Zr3VFe8 in R3m | r²SCAN | E_form: -0.1 eV atom⁻¹
triclinic Y₂Ga₃Al₃B₈O₂₄ in P1, No. 1 | r²SCAN | E_form: -2.8 eV atom⁻¹
monoclinic TiMn₂F₈ in C2/m, No. 12 | r²SCAN+U | E_form: -3.2 eV atom⁻¹
Zr5MoRh4 in P4/mmm | r²SCAN | E_form: -0.7 eV atom⁻¹